Within HSE06, OTi6 (No. 162) (+3.6% strain along the [0001] axis, no transverse cell relaxation) (remark: without LO-TO splitting) is found to have a top zone-centre optical mode of 473 cm-1. CuNiV6 (No. 200) was studied in HSE06 (remark: without LO-TO splitting), where its top zone-centre optical mode equals 304 cm-1.